a-SiO2/largely crystalline HfO2 stack with a dipole layer of SmO_x by r²SCAN with HSE06's opening (remark: a learned potential made the glass; 4f levels left out) => calculated slab band gap 4.890 eV
6H-SiC(0001)–ErAu interface by r2SCAN => interfacial energy γ 1.38 J/m²
trigonal Co2AlSi2(11-20)/orthorhombic InOF(011) Schottky contact by r²SCAN+rVV10 with HSE06 band edges (remark: this method failed a lab check: a barrier's change between two metals on one substrate) => Ec − EF at the interface -0.24 eV, EF − Ev at the interface 3.38 eV
InP/In0.1875Al0.25Ga0.5625As0.6875Sb0.3125 heterostructure, pseudomorphic on InP(001) by HSE06 + spin-orbit coupling => barrier height for electrons going from InP to In0.1875Al0.25Ga0.5625As0.6875Sb0.3125 0.221 eV, barrier height for holes going from InP to In0.1875Al0.25Ga0.5625As0.6875Sb0.3125 -0.618 eV, calculated bandgap of InP 1.384 eV, calculated bandgap of In0.1875Al0.25Ga0.5625As0.6875Sb0.3125 0.988 eV
R-3m NaYS2(0001) on R-3m KErTe2(0001) by r²SCAN+rVV10 with HSE06 band edges (remark: 4f levels left out) => barrier height for holes going from NaYS2 to KErTe2 -1.59 eV, barrier height for electrons going from KErTe2 to NaYS2 -0.05 eV
Pd-for-Ni substitution at the NiSi2/Si interface, NiSi2(110) ∥ Si(110), areal density 1.59 × 10¹⁴ cm⁻² by r2SCAN (remark: another sort of site lies lower; an idealized interface; this method failed its lab check) => segregation energy from bulk NiSi2 -0.33 eV, ΔSBH for electrons (doped − undoped) 0.01 eV
InP0.125Sb0.875/Cd0.875Mg0.125S0.1875Te0.8125 on InP0.125Sb0.875(110) by HSE06 + spin-orbit coupling => barrier height for holes going from InP0.125Sb0.875 to Cd0.875Mg0.125S0.1875Te0.8125 0.847 eV, calculated bandgap of InP0.125Sb0.875 0.072 eV, calculated bandgap of Cd0.875Mg0.125S0.1875Te0.8125 1.307 eV
HfO2 with a BaHf overlayer by r2SCAN (remark: a learned potential made the glass; this method failed a lab check: effective work function on HfO₂) => eWF 3.375 eV
tetragonal CdZnTe2(001) [zincblende (100)] grown on chalcopyrite AgInTe2(001), fit 4 by r²SCAN+rVV10 with dielectric-dependent hybrid r²SCAN band edges (remark: not checked against measurements) => barrier height for holes going from CdZnTe2 to AgInTe2 -0.33 eV, barrier height for electrons going from AgInTe2 to CdZnTe2 0.56 eV
zirconium substituting for gallium at the Pt(110)/β-Ga2O3(100) interface, areal density 1.89 × 10¹⁴ cm⁻² by HSE06 (remark: a lone dopant may differ; an idealized interface; the same calculation in r2SCAN failed its lab check on Si and Ge) => ΔSBH for electrons (doped − undoped) -0.12 eV
fcc Ag(100)/rhombohedral Ba2BiSbO6(11-20) by r²SCAN+rVV10 => shortest nearest-neighbor distance across the interface 2.26 Å, interfacial dipole energy -0.09 eV
δ-Ni2Si(001)/orthorhombic Ca2Si(001) by r²SCAN+rVV10 (remark: this method failed a lab check: work of separation) => ideal work of separation 2.58 J/m²
Mo(110) on a B-terminated VB2(0001) (aluminium diboride type) substrate by r²SCAN+rVV10 => interfacial spacing d 1.70 Å
rhombohedral LaAlO3(10-14) (distorted by relaxation)/bcc Mo(110) by r²SCAN+rVV10 (remark: this method missed its lab check) => out-of-plane high-frequency dielectric constant of the film 4.41
In_Si at the abrupt SiO2/Si(111) interface, areal density 1.95 × 10¹⁴ cm⁻² by r2SCAN (remark: energies inside the insulator are largely the cost of charging the slab; an idealized interface; this method failed its lab check) => interstitial site energy in the bulk-like region of SiO2, referenced to the main interfacial site 1.40 eV
Al2O3 with a largely disordered BaTi overlayer, interfacial oxygen 2 nm⁻² by r²SCAN with HSE06 band edges (remark: a learned potential made the glass; doubtful) => EF − Ev at the interface 5.181 eV